γ-CuI by optB86b-vdW => zone-center TO phonon frequency 132 cm⁻¹ [measured: zone-centre TO phonon = 127 cm⁻¹]
zinc-blende AlN by r2SCAN+D4 => zone-center TO phonon frequency 671 cm⁻¹ [measured: zone-centre TO phonon = 655 cm⁻¹ (zincblende)]